We ran rev-vdW-DF2 on the reaction MoF6* + Si* → MoF5* + SiF* on Si-terminated hexagonal MoSi2(10-11) (remark: this method puts whole depositions too far uphill; the surface itself rearranges) and found that its reaction energy (each species adsorbed separately) is -1.02 eV.